First-principles data

r2SCAN on r2SCAN+rVV10 geometries run on bixbyite-phase Y2O3(111) after hydroxylation, with 3.1 OH/nm² in bridging positions, adsorbed product of the step OH* + MeSO3H → O3SMe* + H2O, adsorbed at a surface density of 0.52 × 10¹⁴ per cm² (remark: the product may have lower forms) finished: shift of the vacuum level by the adsorbate (relative to the adsorbate-free surface) = -0.13 eV
DD-r2SCAN run on c-silicon, defect pair of Zn on a lattice site and Se on a lattice site, total magnetic moment 1 μB for q = +1 and 0 μB for q = 0 (remark: from an extrapolated curve; such barriers missed their lab check, and real ones can be far lower) finished: classical capture barrier from the configuration-coordinate curves (electron capture at charge +1) = 1.59 eV, classical capture barrier from the configuration-coordinate curves (hole capture at charge 0) = 0.01 eV, Marcus capture barrier (hole capture at charge 0) = 0.01 eV
r2SCAN+rVV10 run on pristine cobalt (0001) substrate, C atom (bonded to H and 2 C; one of 5 alike) of intact adsorbed MgCp2, adsorbed at a surface density of 1.19 × 10¹⁴ per cm² (remark: partly dissociated, with a bond stretched by over 18%; at best metastable, as a reacted form is lower) finished: bond length C-H = 1.08 Å, shortest bond length C-C = 1.40 Å, longest bond length C-C = 1.42 Å, height above the adsorbate-free surface's top heavy atom = 3.4 Å
rev-vdW-DF2 run on clean rutile SnO2(110) slab, ordered monolayer of the sulfonic acid C18H38O3S (R-SO3H → RSO3* + H*, R = octadecyl, H* on a surface anion), areal density 2.33 nm⁻², 1-molecule supercell (remark: this kind of calculation missed its lab check; sensitive to the slab's thickness) finished: monolayer thickness (from the uncoated surface's top atom to the molecules', not counting H) = 11.6 Å
r2SCAN meta-GGA run on zinc orthostannate (P4122), B on the O site, Wyckoff site 8d, coordinated by 2 Zn and 2 Sn at an average distance of 2.11 Å (remark: this charge state isn't settled) finished: distance from the B atom to its nearest neighbour, O (charge +1) = 1.38 Å, displacement of the B atom from the lattice site (charge +1) = 2.22 Å
r2SCAN meta-GGA run on carbon (Fd-3m), defect pair of a native C interstitial and a native C interstitial, charge -1, C1 symmetry, further mode above the host's phonon bands: the highest of 3, largest on a C with 4 C as neighbours finished: harmonic wavenumber = 1485 cm-1
PBEsol on HSE06 geometries run on hexagonal La2O3 (P-3m1), N on O's site next to a vacancy of La, charge -3, spin 1/2, on the O site with 6 La at a mean 2.73 Å, about C1 symmetry, nucleus: La with 6 O at 2.28 to 2.84 Å and 1 N at 2.73 Å, 2.73 Å from the atom with the most spin, mean of 2 alike finished: net spin on the atom (in its Voronoi cell) = -0.002 electrons
r2SCAN with semicore states run on amorphous gallium-zinc oxide (1:2 Ga:Zn), Zn atom (bonded to 4 O at 1.91 to 2.07 Å), no defects, quench #3 (remark: such values missed their lab check; a learned potential made the glass; the sign means little, as η is near 1) finished: quadrupole coupling C_Q of ⁶⁷Zn = 25.3 MHz
binary-encounter-Bethe (BEB) theory on Hartree-Fock orbitals with an ωB97M-V threshold run on gaseous Pt(C2Me2)(CO)2, name: (2-butyne)dicarbonylplatinum (remark: not checked against measurements) finished: total electron-impact ionization cross section at 70 eV = 20.0 Å², total electron-impact ionization cross section at 100 eV = 19.9 Å², total electron-impact ionization cross section at 200 eV = 16.3 Å², total electron-impact ionization cross section at 500 eV = 9.88 Å², total electron-impact ionization cross section at 1000 eV = 6.06 Å²
optB88-vdW//rev-vdW-DF2 run on reaction Ir(EtCp)(cod)* → Ir(cyclo[CCH2CH2CHCHCH2CH2CH])(EtCp)* + H* on Ir(211) precovered with 7.7 NH per nm², 1.82 nm² cell, cod: 1,5-cyclooctadiene (remark: the same calculation in rev-vdW-DF2 missed its lab check on clean surfaces' barriers; the clean surface was searched harder than the layer; it binds differently on the clean surface) finished: energy of the transition state less that on the clean surface, both relative to the gas = 3.56 eV
LAK on r2SCAN geometries run on amorphous gallium-zinc oxide (5:1 Ga:Zn), Zn atom (bonded to 4 O at 1.93 to 2.09 Å), no defects, quench #7 (remark: such values missed their lab check; a learned potential made the glass) finished: quadrupole coupling C_Q of ⁶⁷Zn = 23.6 MHz
PBEsol ΔSCF on r2SCAN+rVV10 geometries run on clean, distorted cubic TaN(100) surface, N atom (bonded to 2 C and Sn; N-C 1.43 to 1.44 Å, N-Sn 2.13 Å) of intact adsorbed Sn(NMe2)4, adsorbed at a surface density of 0.65 × 10¹⁴ per cm² (remark: its lab check passed, but had no case like this; the thin slab distorts; the surface is metastable, as it has a lower form; the slab is probably too thin, so it may be 0.4 eV off; at best metastable, as a reacted form is lower) finished: core-level N 1s binding energy (from the Fermi level, calibrated to one measured line) = 398.79 eV, core-level N 1s binding-energy shift (relative to the substrate's own line) = 0.15 eV
LAK on r2SCAN geometries run on amorphous indium gallium zinc oxide with an atomic ratio of In:Ga:Zn = 10:1:1, In atom (bonded to 6 O; 2.73 Å from the defect) at two interstitial H from a split H2 (charge 0; as one H on metal and a hydroxyl; the metals nearest to either H are In at 1.9 Å, In at 2.0 Å, In at 2.5 Å, In at 2.6 Å and In at 2.7 Å) (remark: such values missed their lab check, which had only other elements; a learned potential made the glass) finished: quadrupole coupling C_Q of ¹¹⁵In = 232 MHz
PBE0-D3(BJ)//ωB97X-D3(BJ) run on gas-phase reaction AlCl2[N(SiMe3)2] → AlCl2 + N(SiMe3)2, hmds: bis(trimethylsilyl)amido (remark: not checked against measurements) finished: bond dissociation energy at 0 K = 4.70 eV
r2SCAN+rVV10 run on amorphous Ta2O5 with 4.7 OH/nm², reaction O-H* + O-AlMeCl* → (O)2AlCl* + CH4 (later ligand exchange; following O-H* + AlMe2Cl → O-AlMeCl* + CH4; the grafted Al is bonded to one O and two OH of the surface), 1.27 nm² surface cell (remark: one patch of a glass that a learned potential made) finished: Bader charge of the reacting Al atom at the transition state = 2.55 e, Bader charge of the reacting C atom at the transition state = -0.69 e
DD-r2SCAN run on alpha-quartz SiO2 (P3221), Al on Si's site next to interstitial F, net spin 1 μB at charge -1 and 0 μB at charge -2 (remark: it has rearranged away from the named sites; the pair isn't bound at some charges; such values missed their lab check) finished: relaxation energy (charge -1, from the geometry of charge -2) = 1.85 eV, relaxation energy (charge -2, from the geometry of charge -1) = 2.13 eV
LAK on r2SCAN geometries run on Si (Fd-3m) with Mn on 0.781% of the Si sites (3.9×10²⁰ cm⁻³), periodic array of neutral dopants, at the undoped r2SCAN lattice, no spin-orbit coupling (remark: not checked against measurements; the valence band edge is ill-defined) finished: mean energy of the minority-spin Mn d level in the conduction band (above the valence band edge) = 1.86 eV, bottom of the minority-spin Mn d level in the conduction band (above the valence band edge) = 1.22 eV, top of the minority-spin Mn d level in the conduction band (above the valence band edge) = 2.26 eV, filling of the minority-spin Mn d level in the conduction band = 0.0 %, share on Mn of the minority-spin Mn d level in the conduction band = 43 %
rev-vdW-DF2//r2SCAN+rVV10 run on GaF3 (bulk) (R-3c), etch reaction GaF3(s) + 3 NH3(g) → Ga(NH2)3(g) + 3 HF(g) (remark: only r2SCAN+rVV10 has a lab check's verdict) finished: overall reaction energy per atom removed = 3.56 eV
rev-vdW-DF2 run on Ru(CO)4(a) → Ru(CO)3(a) + CO(a) on oxygen-precovered ruthenium (0001) at 7.9 O nm⁻², surface cell area 1.02 nm² (remark: this method missed its lab check on clean surfaces' barriers; a ligand is bound by another atom than usual) finished: activation barrier from the adsorbed reactant = 0.18 eV
r2SCAN on HSE06 geometries run on monoclinic hafnium oxide, defect pair of Sn on the Hf site and C on the O site, charge +1, spin 1/2, on the O site with 3 Hf at a mean 2.08 Å, about C1 symmetry, nucleus: Hf with 6 O at 2.04 to 2.17 Å and 1 C at 2.33 Å, 2.33 Å from the atom with the most spin (remark: this charge is never the stable one; the isotropic part lacks core polarization) finished: isotropic ¹⁷⁷Hf hyperfine coupling a = 5.05 MHz, axial ¹⁷⁷Hf hyperfine coupling b (A∥ = a + 2b) = 9.94 MHz
r2SCAN meta-GGA run on fluorinated bixbyite In2O3(111), with 3.4 bridging F per nm², recoil ejection of F from the surface, kick 25° from the outward normal at a random open azimuth to the F atom, which has 2 F-In bonds to the surface and is outermost, 1.78 nm² cell at 0 K (remark: on a coarse k-mesh that may miss the band edges) finished: computed band gap of the slab (before the kick) = 1.75 eV
r2SCAN-D4//ωB97X-D3(BJ) run on abstraction Al(CH3)3(g) + O(g) → Al(CH2)(CH3)2(g) + OH(g) finished: reaction enthalpy at 298 K = -40.8 kJ/mol
harmonic transition-state theory on r2SCAN+rVV10//rev-vdW-DF2 run on transfer of SiCl2 from adsorbed cyclo[C(CH2CH3)(SiCl2)CHCHCHCH] to the (Co,Si)-terminated (110) face of CoSi2 to leave an adsorbed EtCp ligand (remark: the same calculation in rev-vdW-DF2 missed its lab check on barriers) finished: log10 of the forward rate constant in s⁻¹ (200 °C) = 5.0, log10 of the forward rate constant in s⁻¹ (300 °C) = 6.5, log10 of the forward rate constant in s⁻¹ (400 °C) = 7.6, log10 of the backward rate constant in s⁻¹ (300 °C, per site at unit coverages) = 5.4
PBEsol ΔSCF on r2SCAN+rVV10 geometries run on chlorine-passivated α-Al2O3(0001), 5.1 terminal Cl + 5.1 bridging OH per nm², C atom (in C4H12NSi; bonded to 2 H, N and C; one of 2 alike) of the adsorbed product of the step O-H* + SiH2(NEt2)2 → O-SiH2(NEt2)* + HNEt2, adsorbed at a surface density of 0.73 × 10¹⁴ per cm² (remark: its lab check passed, but had no case like this; the product may have lower forms) finished: core-level C 1s binding energy (from the vacuum level of the adsorbate-free surface, calibrated to one measured line) = 291.67 eV
DFT (PBEsol) run on polar orthorhombic (Pca21) Hf0.5Zr0.5O2 with Ba on 3.12% of the cation sites and compensating vacancies on 1.56% of the O sites, (001) film at +1% biaxial strain, one quasi-random Zr16Hf15BaO63 cell, lowest unconstrained path found for polarization reversal in 32 formula units (remark: not checked against measurements; the path passes a structure below both polar states) finished: switching barrier = 27.2 meV per formula unit
r2SCAN meta-GGA run on symmetric tilt grain boundary (11-21)[1-100] in hexagonal close-packed titanium, 36-site bicrystal, 5.1 Å wide at its narrowest, GBs every 13 Å, 520 eV basis cutoff, strained along the GB normal at 0 K with lateral lattice constants fixed, ε = 0 at the pristine bicrystal length, positive = tensile (remark: a lower structure of the boundary may exist; the cell's two boundaries interact) finished: normal stress (at 0% strain) = 0.0 GPa, normal stress (at 3% strain) = 4.8 GPa, normal stress (at 6% strain) = 8.5 GPa, normal stress (at 9% strain) = 11.6 GPa, normal stress (at 12% strain) = 14.1 GPa, normal stress (at 15% strain) = 15.8 GPa
HSE06 hybrid DFT run on 4H-silicon carbide, interstitial Cl, 4H structure, net charge +1 finished: distance from Cl to Si (the 2nd to 3rd nearest Si) = 2.41 Å, stretching force constant between Cl and Si (the 2nd to 3rd nearest Si) = 5.0 eV/Å²
r2SCAN meta-GGA run on purple plague (Fm-3m), Ga on the Au site finished: Bader charge of Ga = -2.55 e, magnetic moment of Ga = 0 μB, relaxation volume = -0.1 Å³, shortest Ga-Al distance = 2.64 Å
ωB97M-V/SMD//B3LYP-D4 run on Ge–Si bond-breaking reaction in the etching of SiGe by aqueous HF2⁻ with NH4⁺, modeled by the GeH(OH)2-SiH3 cluster, 3 extra explicit H2O, [preassociated etchant] = 1 M, associative mechanism (remark: this method missed its lab check; the change with temperature is unreliable; ωB97M-V's barriers for Ge and SiGe are far above those from measured etch rates) finished: Gibbs energy barrier at 80 °C (largest rise from the reactants or any minimum reached first) = 161.3 kJ/mol, log10 of the Eyring rate per bond in s⁻¹ (80 °C, 1 mol/L of preassociated etchant) = -11.0
HSE06 hybrid DFT run on IGZO (P2/m), defect pair of Zn on the Ga site and Sn on the Ga site, Ga and Zn ordered in rows, charge +1, spin 1/2, about C1 symmetry, nucleus: Ga with 5 O at 1.85 to 2.15 Å, 1.94 Å from the atom with the most spin (remark: the isotropic part lacks core polarization) finished: principal ⁶⁹Ga hyperfine value (smallest in size) = -68.9 MHz, principal ⁶⁹Ga hyperfine value (middle in size) = -70.8 MHz, principal ⁶⁹Ga hyperfine value (largest in size) = -72.8 MHz
r2SCAN meta-GGA run on amorphous indium-gallium oxide (1:2 In:Ga), O atom (bonded to 1 In and 3 Ga; 2.59 Å from the defect) at interstitial H (charge -1; as H on metal; nearest metals Ga at 1.5 Å, Ga at 1.9 Å, Ga at 2.8 Å, In at 3.0 Å and Ga at 3.1 Å) (remark: not checked against measurements; a learned potential made the glass; usually not the lowest form at this charge; without the cell's charged background, about 0.2 eV higher per unit of positive charge; with the core hole its sign may differ) finished: initial-state O 1s binding-energy shift (relative to its element's mean in the defect-free film) = 0.72 eV, initial-state O 1s binding-energy shift (relative to the same atom without the defect) = 0.01 eV
RPBE on r2SCAN geometries run on ZrB2 (P6/mmm), In migration by the vacancy mechanism, on Zr's site, paired with a vacancy of Zr (remark: not checked against measurements; may not be converged with the cell's size) finished: solute-vacancy binding energy (positive if they attract) = 0.15 eV